Calculated properties

According to r²SCAN+rVV10, La,Ce-codoped m-Hf0.5Zr0.5O2 (P21/c), 6.25% La and 3.12% Ce per cation site, compensating V_O on 1.56% of O sites (zero pressure, one Zr15Hf14La2CeO63 SQS) (remark: not checked against measurements) has a bulk modulus (Voigt–Reuss–Hill average) of 160 GPa and a G_VRH of 90 GPa.
At the HSE06 level, polar Pca2₁ HfO2 containing La on 18.8% of cation sites together with compensating O-site vacancies on 4.69% of O sites (zero pressure, one Hf26La6O61 SQS) (remark: not checked against measurements; the polar phase is strongly distorted) shows a bulk modulus (Voigt–Reuss–Hill average) of 182 GPa and a G_VRH of 84 GPa.
At the r2SCAN level, polar orthorhombic (Pca21) ZrO2 with Cr on 6.25% of the cation sites and compensating vacancies on 1.56% of the O sites (stress-free, one quasi-random Zr30Cr2O63 cell) (remark: not checked against measurements) shows a bulk modulus (Voigt–Reuss–Hill average) of 193 GPa and a G_VRH of 96 GPa.
According to PBEsol, polar orthorhombic (Pca21) Hf0.5Zr0.5O2 with Sb on 18.8% of the cation sites and compensating vacancies on 4.69% of the O sites (stress-free, one quasi-random Hf13Zr13Sb6O61 cell) (remark: not checked against measurements; uncertain, as one strain is very soft) has a bulk modulus (Voigt–Reuss–Hill average) of 161 GPa and a G_VRH of 79 GPa.
At the r²SCAN+rVV10 level, ZrO2 (polar orthorhombic, Pca2_1) co-doped with Al on 6.25% and Sc on 6.25% of cation sites, with charge-compensating vacancies on 3.12% of the O sublattice (zero pressure, one Zr28Al2Sc2O62 SQS) (remark: not checked against measurements; a more distorted form of the stress-free polar phase is lower) shows a bulk modulus (Voigt–Reuss–Hill average) of 192 GPa and a G_VRH of 85 GPa.
According to r²SCAN+rVV10, tetragonal (P42/nmc) ZrO2 doped with 6.25 at.% Te (cation basis) (zero pressure, one Zr30Te2O64 SQS) (remark: not checked against measurements) has a bulk modulus (Voigt–Reuss–Hill average) of 165 GPa and a G_VRH of 67 GPa.
At the r²SCAN+rVV10 level, polar orthorhombic (Pca21) HfO2 with Y on 12.5% of the cation sites and compensating vacancies on 3.12% of the O sites, with the dopants filling adjacent cation planes in turn, normal to the polar phase's c axis (stress-free, Hf28Y4O62 cell) (remark: not checked against measurements; a more distorted form of the stress-free polar phase is lower) shows a bulk modulus (Voigt–Reuss–Hill average) of 217 GPa and a G_VRH of 104 GPa.
At the r2SCAN level, HfO2 (polar orthorhombic, Pca2_1) co-doped with Gd on 6.25% and Ti on 3.12% of cation sites, with charge-compensating vacancies on 1.56% of the O sublattice (zero pressure, one Hf29Gd2TiO63 SQS) (remark: not checked against measurements) shows a bulk modulus (Voigt–Reuss–Hill average) of 207 GPa and a G_VRH of 104 GPa.
According to PBEsol, Hf0.5Zr0.5O2 (polar orthorhombic, Pca2_1) co-doped with Y on 6.25% and Ge on 3.12% of cation sites, with charge-compensating vacancies on 1.56% of the O sublattice (zero pressure, one Zr15Hf14Y2GeO63 SQS) (remark: not checked against measurements) has a bulk modulus (Voigt–Reuss–Hill average) of 191 GPa and a G_VRH of 88 GPa.
According to r²SCAN+rVV10, monoclinic (P21/c) ZrO2 with Y on 12.5% of the cation sites, Ce on 6.25% of the cation sites and compensating vacancies on 3.12% of the O sites (stress-free, one quasi-random Zr26Y4Ce2O62 cell) (remark: not checked against measurements) has a bulk modulus (Voigt–Reuss–Hill average) of 180 GPa and a G_VRH of 77 GPa.
At the PBEsol level, ZrO2 (polar orthorhombic, Pca2_1) co-doped with La on 6.25% and Ga on 6.25% of cation sites, with charge-compensating vacancies on 3.12% of the O sublattice (zero pressure, one Zr28La2Ga2O62 SQS) (remark: not checked against measurements; the polar phase is strongly distorted) shows a bulk modulus (Voigt–Reuss–Hill average) of 180 GPa and a G_VRH of 60 GPa.
According to PBEsol, ferroelectric orthorhombic (Pca2_1) Hf0.25Zr0.75O2 with 1.56% uncompensated oxygen vacancies (per O site) (zero pressure, one Zr24Hf8O63 SQS) (remark: not checked against measurements) has a bulk modulus (Voigt–Reuss–Hill average) of 207 GPa and a G_VRH of 105 GPa.